First-principles data

RbSb(010) slab (No. 14), 10.7 Å thin film by r2SCAN meta-GGA => surface energy 0.33 J/m²